DFT results

| Crystal | Space group | System | Functional | Result |
|---|---|---|---|---|
| Cs2OsO2Cl4 | I4/mmm | - | HSE06 | calculated band gap 3.42 eV |
| PtCu6 | I4/mmm | (001) surface, 11.4 Å film | PET-OMat-S (machine-learned potential) | surface energy 1.64 J/m² |
| Ti2VGe2 | P4/mbm | (100) surface, 9.8 Å film | r2SCAN | surface energy 2.18 J/m² |
| perovskite calcium metaplumbate | - | (001) surface, 5.7 Å film | HSE06 | surface energy 0.92 J/m² |